DFT results

When Cs<sub>3</sub>RbPb<sub>4</sub>Br<sub>12</sub> [Im-3m] is calculated with r2SCAN (remark: doubtful: the cell and its end members may not have kept one structure), the ΔE<sub>mix</sub> vs. Pm-3m CsPbBr<sub>3</sub> and Pm-3m RbPbBr<sub>3</sub> is -0.023 meV per atom.
When the point defect Va<sub>Ca</sub> (q = 0) in Ca<sub>2</sub>PdAl<sub>3</sub> [R-3m] (24-atom supercell) is calculated with PBEsol, the N(E) within ~0.4 eV of E<sub>F</sub> is 0.486 states/eV per atom.
When a (10-10) slab of Sr<sub>2</sub>Pt<sub>3</sub>Zn<sub>6</sub> [P-62m] (13.3 Å thin film) is calculated with r2SCAN+SOC (remark: doubtful: it includes the strain energy of another functional's geometry), the E<sub>surf</sub> is 0.97 J/m2.
When a two-dimensional crystal of Hf<sub>3</sub>S<sub>2</sub>SeTe<sub>3</sub> [Cm] (1-layer slab) is calculated with r2SCAN+D3(BJ), the average nearest-neighbor distance is 2.660 Å, the thickness t measured between outermost atomic centres is 3.634 Å, the unit-cell parameter a is 3.828 Å and the unit-cell edge length b is 19.88 Å.
When TiTaSb [I4/mmm] is calculated with HISS, the N(E) within ~0.4 eV of E<sub>F</sub> is 0.425 states/eV per atom.
We ran r2SCAN+SOC on the (100) surface of Y2HfGa2 [P4/mbm] (14.5 Å film) and found that its N(E) within ~0.2 eV of E<sub>F</sub> is 0.982 states/eV per atom.
When SrMg<sub>2</sub>Ag [Cmcm] is calculated with mTASK, the N(E) within ~0.2 eV of E<sub>F</sub> is 0.427 states/eV per atom.
When Fe2Co [P-3m1] is calculated with SevenNet-l3i5 (machine-learned potential), the V/N is 11.7 A^3/atom.
When the point defect Va<sub>O</sub> (q = 0) (site 1 of 2) in Ba<sub>2</sub>LaFe<sub>3</sub>O<sub>9</sub> [P-3m1] (45-atom supercell) is calculated with PBEsol, the N(E) within ~0.4 eV of E<sub>F</sub> is 0.356 states/eV per atom, the spin polarization near E<sub>F</sub> is -47.26 %, the cell spin magnetic moment is 30.48 Bohr magnetons and the largest local spin magnetic moment μ<sub>spin</sub> is 2.882 Bohr magnetons.
When CuAg<sub>3</sub>Bi<sub>2</sub>O<sub>6</sub> [Pc] is calculated with HSE06 (remark: doubtful), the directionally averaged hole effective mass (harmonic mean) is 1.855 mₑ.
When Hf<sub>3</sub>ZrN<sub>4</sub>O<sub>2</sub> [Amm2] is calculated with HSE06, the computed band gap is 2.92 eV.
When a (010) slab of Ni<sub>7</sub>Al<sub>3</sub> [C2/m] (5.4 Å thin film) is calculated with WC (remark: doubtful: it includes the strain energy of another functional's geometry), the E<sub>surf</sub> is 2.59 J/m2.